Relaxed structures from a DFT study of interstitial H near the interface of SiO2 on the polar faces of 4H-SiC (model 3)

They can include metastable forms and reference structures, such as a clean host or a free molecule. Learned potentials proposed many of the starting structures, and made any amorphous part.

A periodic cell (C91H9O62Si119, charge +1), relaxed in HSE06:
281
Lattice="11.0972 0 0 -0.4268 11.089 0 -0.2774 0.1456 26.3739" pbc="T T T"
C 4.102 4.482 0.619
C 3.259 7.472 0.602
C 8.018 0.777 0.69
C 5.013 1.513 0.719
C 10.114 3.001 0.748
C 7.118 3.754 0.691
C 5.493 9.634 0.697
C 0.024 0.042 0.768
C 1.941 2.17 0.765
C 1.137 5.208 0.763
C 9.279 5.956 0.809
C 6.295 6.698 0.779
C 0.318 8.161 0.809
C 8.497 8.968 0.831
C 2.397 10.4 0.851
Si 3.698 2.738 1.25
Si 9.757 1.251 1.29
Si 6.722 2.016 1.321
Si 8.831 4.231 1.333
Si 5.83 4.969 1.314
Si 2.85 5.728 1.276
Si 4.995 7.929 1.314
Si 4.173 10.872 1.297
Si 0.711 3.485 1.353
Si -0.122 6.444 1.381
Si 8.012 7.193 1.362
Si 2.015 8.646 1.386
Si 10.214 9.434 1.421
Si 7.16 10.171 1.381
Si 1.61 0.531 1.638
C 9.713 1.262 3.216
C 6.711 2.008 3.214
C 3.707 2.747 3.18
C 0.731 3.485 3.246
C 8.837 4.223 3.23
C 5.842 4.966 3.208
C 2.869 5.717 3.191
C 7.999 7.203 3.248
C 4.993 7.928 3.214
C 4.153 10.874 3.215
C -0.114 6.446 3.266
C 2.025 8.652 3.275
C 10.161 9.412 3.299
C 7.15 10.149 3.256
C 1.599 0.529 3.43
Si 8.423 2.495 3.844
Si 5.421 3.242 3.826
Si 2.443 3.988 3.835
Si 7.559 5.461 3.844
Si 4.568 6.202 3.839
Si 6.286 0.284 3.856
Si 3.33 1.034 3.894
Si 0.294 1.779 3.914
Si 10.548 4.723 3.866
Si 1.595 6.93 3.877
Si 9.709 7.682 3.888
Si 6.706 8.419 3.858
Si 3.728 9.155 3.87
Si 8.863 10.638 3.881
Si 0.752 9.87 3.953
C 8.421 2.498 5.746
C 5.427 3.241 5.732
C 2.448 3.985 5.742
C 7.561 5.461 5.745
C 4.572 6.201 5.741
C 6.286 0.28 5.754
C 3.314 1.03 5.785
C 0.303 1.772 5.797
C 10.555 4.726 5.763
C 1.597 6.935 5.773
C 9.702 7.679 5.781
C 6.705 8.414 5.756
C 3.726 9.157 5.77
C 0.745 9.882 5.828
C 8.852 10.632 5.776
Si 1.594 0.534 6.402
Si 9.695 1.268 6.386
Si 6.709 2.008 6.352
Si 3.727 2.759 6.371
Si 0.74 3.501 6.381
Si 8.847 4.229 6.358
Si 5.851 4.969 6.351
Si 2.873 5.706 6.377
Si -0.11 6.451 6.389
Si 7.99 7.186 6.372
Si 5 7.92 6.378
Si 2.027 8.653 6.413
Si 10.127 9.399 6.415
Si 7.141 10.134 6.377
Si 4.157 10.878 6.387
C 6.707 2.005 8.244
C 8.855 4.235 8.246
C 5.85 4.968 8.248
C 1.586 0.532 8.298
C 9.696 1.263 8.268
C 3.719 2.756 8.263
C 0.743 3.501 8.271
C 2.87 5.709 8.274
C -0.103 6.461 8.283
C 7.995 7.188 8.264
C 4.997 7.914 8.275
C 2.022 8.658 8.306
C 10.127 9.402 8.31
C 7.141 10.126 8.274
C 4.149 10.874 8.276
Si 7.143 3.738 8.837
Si 7.989 0.768 8.869
Si 4.994 1.516 8.867
Si 2.012 2.262 8.894
Si 10.13 2.987 8.866
Si 4.141 4.478 8.884
Si 1.167 5.225 8.908
Si 9.287 5.968 8.877
Si 6.293 6.692 8.876
Si 3.291 7.423 8.926
Si 0.316 8.183 8.945
Si 8.427 8.899 8.926
Si 5.43 9.638 8.89
Si 2.442 10.385 8.916
Si 10.542 11.128 8.928
C 10.132 2.975 10.744
C 7.153 3.74 10.714
C 7.978 0.758 10.759
C 4.985 1.518 10.765
C 1.999 2.261 10.798
C 4.136 4.474 10.793
C 1.164 5.228 10.811
C 9.309 5.977 10.761
C 6.302 6.69 10.773
C 3.284 7.417 10.841
C 8.435 8.889 10.845
C 5.427 9.629 10.78
C 2.439 10.392 10.816
C 10.528 11.137 10.842
C 0.323 8.203 10.866
Si 6.714 2.014 11.29
Si 8.885 4.242 11.291
Si 5.871 4.965 11.313
Si 1.576 0.533 11.427
Si 9.651 1.283 11.427
Si 3.696 2.746 11.371
Si 0.714 3.505 11.393
Si 8.015 7.142 11.442
Si 5.004 7.901 11.4
Si 7.135 10.119 11.397
Si 4.156 10.867 11.392
Si 2.854 5.692 11.478
Si -0.095 6.474 11.455
Si 2.035 8.683 11.497
Si 10.131 9.422 11.517
C 8.93 4.26 13.103
C 6.695 2.026 13.169
C 5.862 4.933 13.201
C 1.568 0.567 13.309
C 0.687 3.508 13.271
C 5.019 7.857 13.275
C 7.121 10.102 13.272
C 4.178 10.869 13.279
C 9.581 1.301 13.354
C 3.678 2.735 13.362
C 2.856 5.661 13.444
C -0.062 6.494 13.367
C 8.013 7.084 13.369
C 2.073 8.714 13.437
Si 5.403 3.224 13.521
C 10.133 9.451 13.479
Si 6.304 0.309 13.806
Si 0.216 1.788 13.834
Si 3.309 0.972 13.896
Si 8.322 2.693 13.88
Si 10.534 4.774 13.876
Si 7.592 5.246 13.904
Si 4.613 6.132 13.897
Si 6.731 8.336 13.853
Si 2.336 3.914 14.022
Si 1.639 6.993 14.048
Si 9.707 7.673 14.015
Si 3.847 9.142 13.977
Si 8.761 10.654 14.005
Si 0.785 9.977 14.073
C 7.617 3.853 15.303
O 6.453 0.561 15.407
O 0.069 1.867 15.441
O 3.395 0.852 15.517
O 10.323 4.881 15.511
O 4.876 5.926 15.49
H 9.693 7.637 15.495
O 6.712 8.242 15.473
O 2.051 3.602 15.644
O 4.241 9.131 15.6
O 8.453 10.674 15.635
H 6.64 3.566 15.717
O 1.758 7.176 15.684
O 1.009 10.242 15.708
H 8.244 4.025 16.169
Si 0.999 2.637 16.508
Si 5.564 8.734 16.503
Si 7.117 11.098 16.472
Si 2.391 0.165 16.594
Si 10.565 4.905 17.114
Si 4.739 6.037 17.092
O 1.688 1.441 17.321
Si 1.89 6.766 17.25
O 6.308 9.941 17.28
O 7.918 1.198 17.469
O -0.002 3.425 17.495
O 3.206 5.886 17.493
O 5.244 7.521 17.513
O 0.656 5.842 17.565
O 5.533 4.832 17.784
O 2.73 10.546 17.805
O 9.362 5.524 18.003
O 1.846 7.874 18.417
Si 7.622 1.656 18.973
O 7.068 3.171 19.014
Si 5.756 4.092 19.208
Si 9.636 6.292 19.442
O 10.531 7.659 19.421
Si 2.597 10.543 19.426
O 4.496 3.172 19.627
O 6.541 0.678 19.686
Si 0.928 8.233 19.724
O 9.018 1.57 19.782
O 1.173 9.843 19.83
O 3.845 9.626 19.915
O 3.08 0.952 20.049
O 8.178 6.712 19.971
O 6.01 5.228 20.318
O 10.393 5.19 20.366
O 5.88 7.873 20.508
Si 3.863 2.186 20.76
Si 6.789 6.567 20.773
Si 4.784 8.94 21.041
O 1.377 7.635 21.168
Si 6.29 0.601 21.299
Si 9.072 1.665 21.39
O 5.037 1.541 21.668
O 2.942 3.063 21.746
O 5.594 10.161 21.748
O 9.448 3.161 21.806
Si 10.36 4.484 21.82
O 10.124 0.628 22.024
O 7.613 1.238 21.975
O 3.82 8.142 22.048
O 2.804 5.708 22.095
O 7.138 6.386 22.344
Si 2.48 7.282 22.303
O 0.71 4.147 22.416
Si 2.306 4.26 22.617
O 9.639 5.514 22.811
O 8.752 9.614 23.288
Si 8.25 5.98 23.434
Si 9.497 11.04 23.469
O 2.028 7.593 23.863
O -0.133 11.024 24.14
O 2.697 4.187 24.203
O 8.66 7.257 24.314
Si 8.062 8.721 24.445
O 9.014 0.805 24.485
O 7.72 4.915 24.497
O 5.254 4.094 24.635
O 6.456 8.616 24.551
O 7.147 2.422 24.685
O 3.963 9.094 24.709
O 5.946 11.097 24.695
O 4.072 6.387 24.782
Si 3.9 4.804 25.12
Si 3.168 7.717 25.063
Si 7.582 0.981 25.21
Si 6.74 3.865 25.209
Si 5.382 9.664 25.215
Si 0.813 0.386 25.587
O 1.353 1.957 25.741
O 8.544 9.398 25.823
O 1.734 10.545 25.819
H 4.742 1.64 25.994
H 9.871 3.169 26.025
H 0.805 5.345 26.039
H 9.031 6.122 26.093
H 6.037 6.846 26.059
H 0.039 8.318 26.087

A periodic cell (C91H9O62Si119, net moment 1 μB), relaxed in HSE06:
281
Lattice="11.0972 0 0 -0.4268 11.089 0 -0.2774 0.1456 26.3739" pbc="T T T"
C 4.098 4.481 0.617
C 3.255 7.472 0.599
C 8.014 0.777 0.689
C 5.01 1.513 0.717
C 10.11 3 0.747
C 7.115 3.753 0.69
C 5.49 9.633 0.696
C 0.02 0.042 0.766
C 1.937 2.169 0.764
C 1.134 5.208 0.761
C 9.276 5.956 0.807
C 6.292 6.697 0.777
C 0.315 8.16 0.808
C 8.494 8.968 0.83
C 2.394 10.399 0.849
Si 9.753 1.252 1.293
Si 6.718 2.015 1.324
Si 3.694 2.738 1.252
Si 8.828 4.23 1.336
Si 5.826 4.968 1.316
Si 2.846 5.727 1.278
Si 4.992 7.928 1.316
Si 4.169 10.871 1.299
Si 0.707 3.484 1.355
Si -0.125 6.443 1.383
Si 8.008 7.192 1.363
Si 2.011 8.645 1.387
Si 10.21 9.433 1.423
Si 7.157 10.17 1.383
Si 1.607 0.531 1.639
C 9.709 1.261 3.214
C 6.708 2.008 3.212
C 3.703 2.746 3.178
C 0.727 3.484 3.245
C 8.833 4.223 3.228
C 5.838 4.965 3.206
C 2.866 5.716 3.189
C 7.995 7.202 3.246
C 4.989 7.927 3.212
C 4.15 10.873 3.213
C -0.117 6.445 3.264
C 2.022 8.651 3.272
C 10.157 9.411 3.298
C 7.147 10.148 3.254
C 1.595 0.528 3.427
Si 8.419 2.495 3.848
Si 5.417 3.241 3.831
Si 2.44 3.987 3.839
Si 7.555 5.46 3.848
Si 4.564 6.201 3.843
Si 6.282 0.284 3.86
Si 3.326 1.033 3.898
Si 0.29 1.778 3.918
Si 10.543 4.722 3.87
Si 1.592 6.928 3.881
Si 9.705 7.681 3.891
Si 6.702 8.418 3.861
Si 3.724 9.154 3.874
Si 8.86 10.637 3.885
Si 0.749 9.869 3.955
C 8.417 2.497 5.744
C 5.424 3.24 5.729
C 2.444 3.984 5.74
C 7.557 5.46 5.743
C 4.569 6.2 5.739
C 6.282 0.279 5.752
C 3.311 1.029 5.782
C 0.299 1.77 5.794
C 10.55 4.725 5.76
C 1.594 6.933 5.771
C 9.698 7.678 5.779
C 6.701 8.413 5.755
C 3.723 9.156 5.768
C 0.742 9.88 5.825
C 8.849 10.63 5.774
Si 1.59 0.532 6.406
Si 9.691 1.267 6.391
Si 6.705 2.008 6.36
Si 3.724 2.758 6.379
Si 0.736 3.5 6.384
Si 8.842 4.228 6.364
Si 5.847 4.967 6.36
Si 2.87 5.704 6.383
Si -0.114 6.449 6.394
Si 7.986 7.184 6.378
Si 4.997 7.918 6.384
Si 2.024 8.651 6.417
Si 10.123 9.397 6.419
Si 7.137 10.134 6.383
Si 4.154 10.878 6.394
C 6.702 2.005 8.242
C 8.849 4.233 8.246
C 5.846 4.966 8.247
C 1.582 0.529 8.293
C 9.691 1.262 8.265
C 3.716 2.754 8.262
C 0.739 3.5 8.266
C 2.868 5.706 8.273
C -0.106 6.46 8.281
C 7.99 7.186 8.262
C 4.994 7.912 8.274
C 2.02 8.656 8.304
C 10.123 9.4 8.306
C 7.137 10.126 8.271
C 4.146 10.874 8.275
Si 7.982 0.77 8.88
Si 4.992 1.518 8.883
Si 2.009 2.26 8.898
Si 10.126 2.986 8.87
Si 7.135 3.736 8.852
Si 4.139 4.474 8.9
Si 1.165 5.222 8.911
Si 9.282 5.966 8.881
Si 6.289 6.687 8.888
Si 3.289 7.42 8.932
Si 0.313 8.182 8.947
Si 8.422 8.898 8.929
Si 5.427 9.637 8.895
Si 2.44 10.384 8.92
Si 10.538 11.127 8.929
C 10.127 2.975 10.741
C 7.149 3.739 10.721
C 7.969 0.762 10.758
C 4.982 1.518 10.768
C 1.996 2.259 10.782
C 4.134 4.47 10.795
C 1.163 5.226 10.807
C 9.306 5.976 10.758
C 6.297 6.681 10.773
C 3.282 7.415 10.841
C 8.431 8.887 10.841
C 5.424 9.628 10.778
C 2.437 10.39 10.814
C 10.524 11.135 10.835
C 0.322 8.202 10.862
Si 6.7 2.023 11.338
Si 8.877 4.239 11.298
Si 1.573 0.537 11.421
Si 9.642 1.281 11.425
Si 3.696 2.745 11.409
Si 0.715 3.497 11.388
Si 5.865 4.949 11.361
Si 8.007 7.138 11.443
Si 5.006 7.897 11.402
Si 7.132 10.124 11.397
Si 4.156 10.872 11.396
Si 2.858 5.684 11.482
Si -0.097 6.471 11.451
Si 2.035 8.681 11.5
Si 10.127 9.421 11.514
C 8.93 4.26 13.106
C 6.687 2.032 13.183
C 5.86 4.922 13.212
C 1.56 0.559 13.302
C 9.582 1.3 13.346
C 3.651 2.724 13.307
C 0.683 3.505 13.263
C 5.018 7.86 13.273
C 7.119 10.102 13.269
C 4.176 10.87 13.28
C 2.859 5.655 13.443
C -0.061 6.495 13.356
C 8.015 7.084 13.365
C 2.074 8.708 13.441
C 10.132 9.448 13.473
Si 6.306 0.328 13.804
Si 0.212 1.785 13.822
Si 5.379 3.214 13.823
Si 6.732 8.337 13.845
Si 3.303 0.99 13.877
Si 8.306 2.687 13.878
Si 10.538 4.772 13.866
Si 7.577 5.237 13.907
Si 4.629 6.121 13.89
Si 2.347 3.889 14.003
Si 1.642 6.981 14.044
Si 9.705 7.67 14.003
Si 3.852 9.146 13.976
Si 8.759 10.656 13.994
Si 0.782 9.974 14.064
C 7.698 3.867 15.327
O 6.433 0.519 15.418
O 0.069 1.862 15.433
O 3.383 0.851 15.502
O 10.399 4.915 15.51
O 4.859 5.978 15.497
H 9.698 7.636 15.484
O 6.718 8.248 15.469
O 2.052 3.597 15.637
O 4.242 9.126 15.606
O 8.458 10.676 15.629
O 1.742 7.153 15.689
O 1.003 10.234 15.706
H 6.792 3.598 15.87
H 8.455 4.069 16.069
Si 1.003 2.634 16.492
Si 5.571 8.735 16.5
Si 7.118 11.086 16.463
Si 2.387 0.166 16.576
Si 10.597 4.908 17.113
Si 4.747 6.052 17.09
O 1.682 1.435 17.317
Si 1.897 6.762 17.254
O 6.327 9.929 17.294
O 7.92 1.19 17.464
O 0.002 3.419 17.489
O 3.22 5.903 17.521
O 5.26 7.53 17.528
O 0.683 5.827 17.622
O 5.543 4.847 17.785
O 2.728 10.551 17.797
O 9.382 5.532 17.994
O 1.844 7.891 18.407
Si 7.622 1.655 18.959
O 7.071 3.17 19.017
Si 5.761 4.097 19.197
Si 9.643 6.297 19.429
O 10.531 7.67 19.426
Si 2.598 10.549 19.411
O 4.5 3.18 19.625
O 6.54 0.681 19.683
Si 0.932 8.242 19.715
O 9.015 1.568 19.779
O 1.177 9.851 19.834
O 3.846 9.632 19.911
O 3.085 0.956 20.045
O 8.183 6.713 19.96
O 6.016 5.226 20.32
O 10.392 5.199 20.37
O 5.885 7.876 20.509
Si 3.866 2.191 20.752
Si 6.795 6.568 20.763
Si 4.787 8.944 21.032
O 1.381 7.64 21.161
Si 6.29 0.605 21.292
Si 9.069 1.667 21.383
O 5.037 1.545 21.666
O 2.945 3.065 21.742
O 5.594 10.165 21.743
O 9.451 3.162 21.802
Si 10.36 4.486 21.816
O 10.12 0.63 22.023
O 7.612 1.24 21.974
O 3.824 8.145 22.042
O 2.806 5.711 22.093
O 7.147 6.388 22.336
Si 2.483 7.287 22.295
O 0.712 4.148 22.41
Si 2.308 4.262 22.611
O 9.643 5.506 22.82
O 8.749 9.616 23.287
Si 8.25 5.98 23.431
Si 9.492 11.043 23.467
O 2.03 7.596 23.857
O -0.138 11.026 24.139
O 2.696 4.188 24.199
O 8.659 7.258 24.31
Si 8.059 8.721 24.444
O 9.009 0.806 24.483
O 7.713 4.917 24.494
O 6.454 8.616 24.548
O 5.251 4.093 24.633
O 7.144 2.423 24.684
O 3.962 9.093 24.707
O 5.943 11.097 24.695
O 4.069 6.386 24.78
Si 3.897 4.804 25.121
Si 3.166 7.717 25.062
Si 7.578 0.982 25.211
Si 6.736 3.865 25.21
Si 5.38 9.664 25.216
Si 0.808 0.386 25.588
O 1.348 1.957 25.738
O 8.54 9.398 25.821
O 1.729 10.546 25.816
H 4.739 1.64 25.993
H 9.868 3.168 26.024
H 0.801 5.344 26.038
H 9.027 6.121 26.092
H 6.034 6.845 26.057
H 0.035 8.318 26.085

A periodic cell (C91H9O62Si119, charge -1), relaxed in HSE06:
281
Lattice="11.0972 0 0 -0.4268 11.089 0 -0.2774 0.1456 26.3739" pbc="T T T"
C 4.109 4.485 0.618
C 3.265 7.475 0.599
C 8.024 0.78 0.69
C 5.02 1.516 0.718
C 10.12 3.004 0.748
C 7.125 3.757 0.691
C 5.5 9.636 0.697
C 0.03 0.045 0.766
C 1.948 2.173 0.765
C 1.144 5.211 0.762
C 9.287 5.959 0.807
C 6.302 6.701 0.777
C 0.325 8.164 0.808
C 8.504 8.971 0.83
C 2.404 10.403 0.848
Si 9.763 1.256 1.297
Si 6.728 2.019 1.328
Si 3.704 2.741 1.256
Si 8.838 4.234 1.339
Si 5.837 4.972 1.32
Si 2.856 5.731 1.282
Si 5.002 7.931 1.319
Si 4.178 10.875 1.302
Si 0.718 3.488 1.358
Si -0.114 6.447 1.386
Si 8.019 7.196 1.367
Si 2.022 8.649 1.389
Si 10.221 9.436 1.426
Si 7.168 10.173 1.386
Si 1.618 0.534 1.64
C 9.721 1.265 3.213
C 6.719 2.012 3.212
C 3.714 2.75 3.178
C 0.739 3.488 3.245
C 8.845 4.227 3.228
C 5.849 4.969 3.206
C 2.877 5.72 3.189
C 8.007 7.206 3.246
C 5.001 7.931 3.212
C 4.161 10.877 3.212
C -0.106 6.449 3.264
C 2.034 8.655 3.272
C 10.169 9.415 3.297
C 7.158 10.152 3.253
C 1.607 0.532 3.426
Si 5.429 3.245 3.836
Si 2.452 3.991 3.844
Si 4.576 6.205 3.848
Si 6.294 0.288 3.864
Si 3.338 1.037 3.903
Si 0.302 1.782 3.922
Si 8.431 2.499 3.852
Si 10.555 4.726 3.875
Si 7.566 5.464 3.853
Si 1.604 6.932 3.885
Si 9.717 7.685 3.895
Si 6.714 8.422 3.866
Si 3.736 9.158 3.879
Si 8.871 10.641 3.889
Si 0.761 9.873 3.959
C 8.43 2.5 5.744
C 5.437 3.245 5.729
C 2.458 3.988 5.74
C 7.569 5.464 5.743
C 4.582 6.205 5.739
C 6.295 0.283 5.752
C 3.325 1.033 5.782
C 0.312 1.774 5.794
C 10.563 4.728 5.761
C 1.607 6.938 5.771
C 9.711 7.682 5.779
C 6.714 8.418 5.755
C 3.736 9.161 5.769
C 0.755 9.885 5.824
C 8.862 10.635 5.773
Si 1.604 0.537 6.413
Si 9.703 1.271 6.397
Si 6.718 2.011 6.367
Si 3.738 2.762 6.386
Si 0.75 3.503 6.391
Si 8.854 4.232 6.372
Si 5.86 4.972 6.367
Si 2.884 5.708 6.39
Si -0.101 6.453 6.399
Si 7.998 7.189 6.384
Si 5.01 7.923 6.392
Si 2.037 8.655 6.423
Si 10.136 9.402 6.425
Si 7.15 10.139 6.39
Si 4.167 10.883 6.401
C 6.716 2.008 8.242
C 8.861 4.236 8.245
C 5.859 4.971 8.246
C 1.598 0.535 8.293
C 9.705 1.265 8.264
C 3.732 2.759 8.262
C 0.754 3.503 8.265
C 2.882 5.711 8.273
C -0.092 6.464 8.278
C 8.003 7.192 8.261
C 5.009 7.917 8.276
C 2.034 8.661 8.303
C 10.138 9.405 8.305
C 7.152 10.132 8.272
C 4.161 10.879 8.276
Si 7.996 0.777 8.892
Si 5.007 1.524 8.895
Si 2.027 2.266 8.909
Si 10.141 2.99 8.876
Si 7.145 3.739 8.863
Si 4.155 4.479 8.911
Si 1.178 5.226 8.917
Si 9.295 5.971 8.885
Si 6.303 6.689 8.9
Si 3.304 7.424 8.939
Si 8.437 8.903 8.936
Si 5.442 9.643 8.903
Si 2.455 10.388 8.927
Si 10.553 11.133 8.937
Si 0.327 8.187 8.952
C 10.143 2.979 10.736
C 7.152 3.741 10.722
C 7.985 0.77 10.764
C 4.999 1.523 10.772
C 2.019 2.267 10.787
C 4.149 4.476 10.797
C 1.177 5.23 10.805
C 9.319 5.982 10.75
C 6.313 6.684 10.779
C 3.297 7.42 10.841
C 8.448 8.894 10.838
C 5.441 9.633 10.779
C 2.454 10.393 10.814
C 10.542 11.142 10.833
C 0.337 8.207 10.859
Si 8.882 4.242 11.296
Si 1.593 0.544 11.426
Si 9.658 1.29 11.442
Si 6.716 2.026 11.369
Si 3.721 2.753 11.438
Si 0.73 3.5 11.395
Si 5.877 4.955 11.39
Si 5.023 7.901 11.409
Si 7.15 10.13 11.405
Si 4.173 10.879 11.405
Si 2.872 5.686 11.488
Si -0.087 6.474 11.451
Si 8.025 7.143 11.457
Si 2.049 8.684 11.506
Si 10.143 9.429 11.518
C 8.943 4.266 13.08
C 6.71 2.019 13.203
C 5.866 4.945 13.23
C 1.591 0.567 13.3
C 9.607 1.307 13.346
C 3.715 2.745 13.32
C 0.705 3.508 13.262
C -0.052 6.499 13.344
C 5.032 7.872 13.275
C 7.139 10.102 13.271
C 4.191 10.871 13.282
C 2.865 5.664 13.439
C 8.036 7.093 13.36
C 2.086 8.709 13.445
C 10.153 9.456 13.47
Si 6.325 0.329 13.8
Si 0.231 1.788 13.816
Si 6.755 8.334 13.844
Si 3.336 1.016 13.875
Si 8.319 2.734 13.942
Si 5.486 3.244 13.944
Si 10.535 4.77 13.855
Si 4.637 6.129 13.883
Si 2.379 3.885 13.997
Si 7.607 5.208 13.964
Si 1.643 6.978 14.04
Si 9.716 7.674 13.994
Si 3.865 9.152 13.976
Si 8.781 10.67 13.989
Si 0.802 9.985 14.06
C 7.738 3.891 15.252
O 6.434 0.483 15.422
O 0.112 1.841 15.429
H 5.236 3.167 15.391
O 3.4 0.855 15.504
O 10.474 4.944 15.491
O 4.822 6.002 15.5
H 9.721 7.647 15.476
O 6.722 8.24 15.47
O 2.073 3.602 15.637
O 4.246 9.127 15.61
O 8.475 10.671 15.629
O 1.728 7.142 15.691
O 1.015 10.242 15.706
H 7.224 3.74 16.187
Si 1.017 2.644 16.484
Si 5.575 8.728 16.497
Si 7.13 11.068 16.458
Si 2.395 0.181 16.57
Si 10.555 4.891 17.087
Si 4.719 6.058 17.089
O 1.704 1.452 17.324
Si 1.861 6.739 17.251
O 6.345 9.911 17.301
O 7.924 1.168 17.47
O -0.004 3.413 17.477
O 3.195 5.896 17.535
O 5.243 7.531 17.534
O 0.635 5.825 17.636
O 5.517 4.857 17.796
O 2.725 10.554 17.799
O 9.354 5.514 17.998
O 1.825 7.88 18.404
Si 7.617 1.654 18.949
O 7.052 3.163 19.012
Si 5.748 4.097 19.192
Si 9.642 6.281 19.417
O 10.519 7.663 19.441
Si 2.592 10.543 19.407
O 4.49 3.177 19.635
O 6.54 0.679 19.688
Si 0.924 8.232 19.71
O 9.005 1.581 19.784
O 1.174 9.841 19.839
O 3.842 9.626 19.912
O 8.187 6.699 19.976
O 3.08 0.944 20.061
O 6.014 5.213 20.33
O 10.394 5.189 20.37
O 5.887 7.868 20.515
Si 3.863 2.184 20.755
Si 6.795 6.556 20.763
Si 4.786 8.939 21.027
O 1.379 7.635 21.163
Si 6.288 0.602 21.293
Si 9.061 1.671 21.386
O 5.036 1.541 21.672
O 5.592 10.161 21.743
O 2.942 3.056 21.753
O 9.446 3.162 21.82
Si 10.361 4.485 21.816
O 10.12 0.636 22.022
O 7.61 1.234 21.983
O 3.825 8.141 22.043
O 2.806 5.707 22.098
O 7.141 6.382 22.342
Si 2.483 7.285 22.292
O 0.71 4.147 22.42
Si 2.308 4.259 22.616
O 9.647 5.511 22.82
O 8.758 9.62 23.289
Si 8.253 5.98 23.429
Si 9.498 11.049 23.466
O 2.035 7.597 23.859
O -0.132 11.034 24.138
O 2.702 4.189 24.203
O 8.662 7.26 24.308
Si 8.066 8.724 24.444
O 9.016 0.81 24.485
O 7.724 4.917 24.497
O 6.461 8.622 24.548
O 5.26 4.098 24.634
O 7.149 2.426 24.686
O 3.97 9.095 24.707
O 5.95 11.1 24.696
O 4.077 6.389 24.779
Si 3.904 4.807 25.123
Si 3.173 7.718 25.061
Si 7.585 0.985 25.214
Si 6.745 3.869 25.213
Si 5.387 9.667 25.218
Si 0.816 0.391 25.59
O 1.357 1.961 25.738
O 8.55 9.399 25.821
O 1.738 10.55 25.814
H 4.749 1.644 25.994
H 9.879 3.171 26.025
H 0.812 5.348 26.038
H 9.038 6.124 26.092
H 6.045 6.848 26.057
H 0.046 8.322 26.086
